Calculated properties

- LiCaBS3 in P-62c: HSE06 calculated band gap 4.12 eV
- yttrium monocarbide in C2/m: r2SCAN+rVV10, from the optical spectrum intraband plasma frequency 2.97 eV
- Y2SiCl2 in P6_3mc: r2SCAN+rVV10 average volume per atom 26.1 Å³ per atom
- Sc3AsSe2Cl2 in Immm: r²SCAN electron effective mass m* 0.72 mₑ
- YZn4Al4P8 in P3m1: GGA-PBEsol proportion of the expansion from γ > 0 modes offset by γ < 0 modes at 300 K in PBEsol 17 %
- NaNbN2 in Pna2_1: DD-r2SCANH with spin-orbit coupling calculated band gap 3.73 eV
- KMo2ReTe3 in P2_1/m: the learned potential PET-MAD, at its own relaxed structure and not DFT's V0 (MLIP-relaxed structure) 26.89 Å³ per atom, ML-potential energy of formation for structures optimised with the same potential -0.496 eV per atom, MLIP energy above competing phases (MLIP-relaxed structures) 37 meV atom⁻¹
- SbAsI4Br2 in P1: r2SCAN+rVV10 calculated band gap 2.32 eV
- KZnAsO4 in Cc: r²SCAN ρ 3.74 g/cm³, decomposition energy (negative if stable) -23 meV atom⁻¹, cohesive energy (E_coh) 4.10 eV per atom
- Sn5SiO4(PO4)2 in Iba2: r2SCAN+rVV10 net magnetization 0.00 μB/atom
- cesium aluminum hydride in I4_1/amd: HSE06 calculated smallest valence-to-conduction band separation at the same k-point 5.56 eV
- ThRhBi in F-43m: r2SCAN+rVV10 conduction-band density of states effective mass 0.67 mₑ, smallest principal value of the conduction-band effective mass tensor 0.28 mₑ, electron effective mass in the heaviest direction 0.28 mₑ, CB to CB+1 separation ΔE at the CBM k-point 0.56 eV, density of states effective mass of holes mdh 1.02 mₑ, smallest principal effective mass of holes 0.34 mₑ
- bismuth oxyfluoride in Pnma: r²SCAN calculated smallest valence-to-conduction band separation at the same k-point 3.96 eV; vs lab value: BiOF (P4/nmm): band gap = 3.64 eV
- magnesium gallium selenide in I-4: r2SCAN+rVV10 ρ 4.54 g/cm³, decomposition energy (negative if stable) -8 meV atom⁻¹, cohesive energy (E_coh) 3.59 eV per atom
- PbBeGeO4 in Pnma, temperature: 300, mass of: Pb, mass: 40.0: Boltzmann equation in PET-MAD, on a structure that the potential relaxed and DFT didn't, with Pb's mass set to 40 proportion of lattice thermal conductivity due to intermode tunnelling at 300 K (Boltzmann transport, ML interatomic potential, modified mass for one element) 8 %, proportion of heat-carrying phonon scattering due to 4-phonon interactions at 300 K (Peierls-Boltzmann equation, machine-learning force field, one element assigned a different mass) 6 %, mean free path Λ50 at which the normalized cumulative κ_lat reaches 0.5 (BTE with an ML potential, one element's mass modified, T = 300 K) 25.0 nm
- LaLuBiO2 in Imma: r2SCAN+rVV10 net transport spin polarization along the majority-spin direction 0.0 %, root mean square Fermi velocity 3.86 10⁵ m/s, lowest plasma frequency ωp along any direction 0.12 eV, bulk resistivity times mean free path, ρ0λ 164.4 10⁻¹⁶ Ω m², best-axis ρλ product 106.4 10⁻¹⁶ Ω m², maximum plasma frequency 1.49 eV